Computed values

hexafluoroacetylacetone (enol) adsorbed on bare RuO2(110) (coverage 0.85 per nm², intact) was studied in r2SCAN+rVV10 (remark: the slab's magnetism is unchecked; the slab's magnetism is probably much exaggerated; at best metastable, as a reacted form is lower in r2SCAN+rVV10), where its largest Δd(C-O) on adsorption equals 0.077 Å.